Simulation summary

BaTe3O8 (C2/c); r2SCAN; r2SCAN band gap without spin-orbit coupling 3.24 eV
Pa$_{2}$O$_{4}$S (R$\bar{3}$m); r2SCAN; r2SCAN band gap without spin-orbit coupling 1.48 eV
ordered K$_{0.5}$Li$_{0.5}$PbBr$_{3}$ (R3); r2SCAN; r2SCAN band gap without spin-orbit coupling 3.28 eV
Cs3Na2NpS6 (C2/m); r2SCAN; r2SCAN band gap without spin-orbit coupling 0.51 eV
SrCa2MgF8 (P2/m); r2SCAN; r2SCAN band gap without spin-orbit coupling 7.46 eV
C$_{11}$H$_{21}$AlO$_{6}$ (P$\bar{1}$); r2SCAN; r2SCAN band gap without spin-orbit coupling 4.00 eV
ordered SnTe$_{0.25}$Se$_{0.75}$ (Pm); r2SCAN; r2SCAN band gap without spin-orbit coupling 0.73 eV
CsBiZnF$_{6}$ (P$\bar{3}$1c); r2SCAN; r2SCAN band gap without spin-orbit coupling 5.04 eV
NaBeSb (P6$_{3}$/mmc); r2SCAN; r2SCAN band gap without spin-orbit coupling 1.21 eV
ordered AuGaSe$_{1.5}$S$_{0.5}$ (C2); r2SCAN; r2SCAN band gap without spin-orbit coupling 1.75 eV
Cd(HF$_{2}$)$_{2}$ (Fddd); r2SCAN; r2SCAN band gap without spin-orbit coupling 5.67 eV
2H-AuAlO2 (P63/mmc); r2SCAN; r2SCAN band gap without spin-orbit coupling 0.99 eV
K$_{2}$Pd$_{3}$S$_{4}$ (Fddd); r2SCAN; r2SCAN band gap without spin-orbit coupling 1.36 eV
Cs2PtI2Cl4 (I4/mmm); r2SCAN; r2SCAN band gap without spin-orbit coupling 0.32 eV
C$_{15}$H$_{11}$N$_{3}$O$_{3}$ (Cc); r2SCAN; r2SCAN band gap without spin-orbit coupling 1.96 eV
G-La$_{2}$Si$_{2}$O$_{7}$; r2SCAN; r2SCAN band gap without spin-orbit coupling 5.54 eV
Sr2SiS8O28 (P21/c); r2SCAN; r2SCAN band gap without spin-orbit coupling 5.96 eV
LaAg$_{2}$BiS$_{4}$ (P2/m); r2SCAN; r2SCAN band gap without spin-orbit coupling 0.95 eV
ordered Ba$_{2}$NI$_{0.5}$Cl$_{0.5}$ (R$\bar{3}$m); r2SCAN; r2SCAN band gap without spin-orbit coupling 1.25 eV
C4H4BaO6 (P21/c); r2SCAN; r2SCAN band gap without spin-orbit coupling 5.06 eV
K$_{2}$BiHCl$_{6}$ (P1); r2SCAN; r2SCAN band gap without spin-orbit coupling 4.27 eV
Fr$_{2}$VSe$_{2}$S (C2/m); r2SCAN; r2SCAN band gap without spin-orbit coupling 0.96 eV
ZnO (R3m); r2SCAN; r2SCAN band gap without spin-orbit coupling 1.18 eV [measured: ZnO (phase not stated): band gap = 3.2 eV (probably optical gap)]
Rb$_{3}$YSc$_{2}$Se$_{6}$ (C2/m); r2SCAN; r2SCAN band gap without spin-orbit coupling 1.91 eV
AuScS$_{2}$ (C2/m); r2SCAN; r2SCAN band gap without spin-orbit coupling 1.25 eV
CsPOS$_{2}$ (Immm); r2SCAN; r2SCAN band gap without spin-orbit coupling 3.42 eV
Ca$_{2}$MgTeO$_{6}$ (C2/m); r2SCAN; r2SCAN band gap without spin-orbit coupling 3.96 eV
TlCaBr$_{3}$ (Cmcm); r2SCAN; r2SCAN band gap without spin-orbit coupling 4.10 eV
Ba$_{2}$LaNbO$_{6}$ (Fm$\bar{3}$m); r2SCAN; r2SCAN band gap without spin-orbit coupling 3.58 eV
LaO(NO3) (Pmmn); r2SCAN; r2SCAN band gap without spin-orbit coupling 3.00 eV
C$_{15}$H$_{11}$N$_{3}$O$_{4}$S (P2$_{1}$); r2SCAN; r2SCAN band gap without spin-orbit coupling 1.62 eV
K(HF)(H$_{2}$PO$_{4}$) (P2$_{1}$/c); r2SCAN; r2SCAN band gap without spin-orbit coupling 6.54 eV